When TiCu5Sb (P4/mmm) is calculated with DFT-r2SCAN, the density is 7.747 g/cm³, the mean distance to the nearest neighbour is 2.620 Å, the lattice constant a is 3.684 Å, the lattice constant c is 7.699 Å and the mean distance from the Cu site to its first shell of neighbours is 2.627 Å.